Simulation summary

| formula | symmetry | method | remark | magnetic moment [μ_B/atom] |
|---|---|---|---|---|
| orthorhombic Pr$_4$O$_4$S$_3$ | Amm2 | DFT-HSE06 | 4f moments left out | 0.0 |
| monoclinic RhGeP | P2$_1$/c | DFT-r2SCAN | - | 0.0 |